First-principles data

Crystal	Symmetry	Method	Remark	Alloy formation enthalpy from the Pm-3m parent compounds BaSnO3 and BaZrO3 [meV/atom]
cubic SnZrBa2O6	Fm-3m	MS2	doubtful: it includes the strain energy of another functional's geometry	-25.69